At the r2SCAN level, Li1 Nb1 O2 (P6₃/mmc) (uniaxial strain ε = -1.5% along [1-100]) shows an effective mass of electrons of 1.44 m_0.